Computed values

Sc4Hf2Si6O19N2 (C2/m)
functional: fully quasi-harmonic phonons in HSE06 (with r2SCAN's k-mesh correction)
mean linear thermal expansion at 300 K in the full quasi-harmonic approximation by HSE06: 2.4 10⁻⁶/K

La₂YSi₆N₁₁ (P4bm, tetragonal)
functional: fully quasi-harmonic phonons in HSE06 (with r2SCAN's k-mesh correction)
mean linear thermal expansion at 300 K in the full quasi-harmonic approximation by HSE06: 3.3 10⁻⁶/K

Pr₂MoB₂O₉ (P1̄, triclinic)
functional: fully quasi-harmonic phonons in HSE06 (with r2SCAN's k-mesh correction)
mean linear thermal expansion at 300 K in the full quasi-harmonic approximation by HSE06: 8.9 10⁻⁶/K

yttrium gallium telluride Y₃GaTe₆ (Cmc2₁, orthorhombic)
functional: fully quasi-harmonic phonons in HSE06 (with r2SCAN's k-mesh correction)
mean linear thermal expansion at 300 K in the full quasi-harmonic approximation by HSE06: 12.9 10⁻⁶/K

YScSiO₅ (C2/c, monoclinic)
functional: fully quasi-harmonic phonons in HSE06 (with r2SCAN's k-mesh correction)
mean linear thermal expansion at 300 K in the full quasi-harmonic approximation by HSE06: 5.6 10⁻⁶/K

HfGeO4 (I41/amd)
functional: fully quasi-harmonic phonons in HSE06 (with r2SCAN's k-mesh correction)
mean linear thermal expansion at 300 K in the full quasi-harmonic approximation by HSE06: 2.9 10⁻⁶/K

SiPN₃ (Pna2₁, orthorhombic)
functional: fully quasi-harmonic phonons in HSE06 (with r2SCAN's k-mesh correction)
mean linear thermal expansion at 300 K in the full quasi-harmonic approximation by HSE06: 0.9 10⁻⁶/K

Sc₇HfIr₁₆Al₈ intermetallic (Fm3̄m, cubic)
functional: fully quasi-harmonic phonons in HSE06 (with r2SCAN's k-mesh correction)
mean linear thermal expansion at 300 K in the full quasi-harmonic approximation by HSE06: 7.3 10⁻⁶/K

AlGe₂P (Pmm2, orthorhombic)
functional: fully quasi-harmonic phonons in HSE06 (with r2SCAN's k-mesh correction)
mean linear thermal expansion at 300 K in the full quasi-harmonic approximation by HSE06: 4.2 10⁻⁶/K

BaY₄Si₅O₁₇ (P2₁/m, monoclinic)
functional: fully quasi-harmonic phonons in HSE06 (with r2SCAN's k-mesh correction)
mean linear thermal expansion at 300 K in the full quasi-harmonic approximation by HSE06: 3.1 10⁻⁶/K